| compound | space group | case | functional | remark | result |
|---|---|---|---|---|---|
| (2×1) reconstruction of clean Si(001) | - | band of the Si-H stretch of SiH2 bonded to Ge and Si (one mode per cell) at the reacting site after the step Si2H6(g) → Si2H5* + H* (at the two atoms of one dimer (bare Si and bare Ge)), in-plane cell area of 2.4 nm² | rev-vdW-DF2 | the product may have lower forms | band position (harmonic approximation) 2108 cm-1 |
| α-quartz SiO2 | P3221 | N on O's site, charge -1, C1 symmetry, local vibrational mode: the only one, an asymmetric Si-N-Si stretch | DFT-r2SCAN | its lab check passed, but had no case like this | harmonic wavenumber ν̃ 1318 cm-1; harmonic frequency ω with nitrogen-15 substituted for the defect's nitrogen-14 atom 1286 cm-1 |
| alpha-Al$_{2}$O$_{3}$ | - | nitrogen-on-oxygen substitution next to a nitrogen-on-oxygen substitution, charge +2, C1 symmetry, local vibrational mode: the only one, mainly a stretch of N-N | RPBE at r2SCAN's lattice | its lab check passed, but had no case like this | harmonic wavenumber ν̃ 1311 cm-1 |
| monoclinic ZrO$_{2}$ | No. 14 | carbon-on-oxygen substitution next to a magnesium-on-zirconium substitution, charge +2, at a 3-fold site of O, C1 symmetry, local vibrational mode: the 3rd highest of 3 | HSE06 at r2SCAN's lattice | its lab check passed, but had no case like this; may lie within the host's longitudinal optical band | harmonic wavenumber ν̃ 845 cm-1 |
| beta-Si3N4 | P63/m | Mg on Si's site next to P on Si's site, charge -1, C1 symmetry, local vibrational mode: the 2nd highest of 4 found about its light atoms, mostly of atoms other than the defect's P | DFT-r2SCAN | further local modes may be missing | harmonic wavenumber ν̃ 1197 cm-1 |
| 4H-SiC | - | chlorine-on-carbon substitution next to antisite silicon on the carbon sublattice, 4H polytype, charge +1, Cs symmetry, local vibrational mode: the highest of 3, in a phonon gap | RPBE at r2SCAN's lattice | its lab check passed, but had no case like this; the structure may be metastable in r2SCAN | harmonic wavenumber ν̃ 682 cm-1 |
| Si0.5Ge0.5(100), with OH on each dimer's Si and H on its Ge, on alternate sides of the row | - | band of the Si-O stretch of OH bonded to Si (mixed with the bend of OH bonded to Si; motion of the slab's own bonds; the lower in wavenumber of 2 such; 4 modes per cell), 1.2 nm² cell | DFT-PBEsol | one random arrangement of the alloy | mean harmonic wavenumber weighted by IR intensity 785 cm-1 |
| H-covered In0.5Ga0.5P(001)-2×2 | - | band of the bend of PH bonded to Ga, In and P (the higher in wavenumber of 2 such; one mode per cell) at the reacting site before the step PH3(g) + H* → PH2* + H2(g) (at a surface P atom; with one H on each dimer), 1.3 nm² cell | r2SCAN+rVV10 | - | band position (harmonic approximation) 753 cm-1; harmonic frequency ω of the deuterated analog (D for H) 544 cm-1 |
| monoclinic HfO$_{2}$ | No. 14 | sulfur-on-oxygen substitution next to a strontium-on-hafnium substitution, charge +4, at a 3-fold site of O, C1 symmetry, local vibrational mode: the 2nd highest of 3, mainly a stretch of O-S | DFT-r2SCAN | its lab check passed, but had no case like this | harmonic wavenumber ν̃ 901 cm-1; harmonic vibrational wavenumber after ³²S → ³⁴S isotopic substitution at the S atom of the defect 892 cm-1; harmonic vibrational frequency with ¹⁸O substituted for ¹⁶O at an O site 1.55 Å from the defect S atom 873 cm-1 |
| wurtzite ZnO | No. 186 | magnesium-on-zinc substitution next to the hydrogen interstitial, charge +1, Cs symmetry, local vibrational mode: the highest of 7 found about its light atoms, mainly a stretch of O-H | DFT-r2SCAN | - | harmonic wavenumber ν̃ 3692 cm-1; wavenumber ν̃ in the harmonic approximation for ²H on the defect's H site 2685 cm-1; harmonic vibrational frequency with ¹⁸O substituted for ¹⁶O at an O site 0.97 Å from the defect H atom 3680 cm-1 |
| bare AlN(10-10) | - | band of the rock of CH3 bonded to N (the 3rd highest in wavenumber of 4 such; one mode per cell) at the reacting site after the step SiMe3(NMe2) → SiMe3* + NMe2*, in-plane cell area of 0.9 nm² | rev-vdW-DF2 | the product may have lower forms | band position (harmonic approximation) 1065 cm-1 |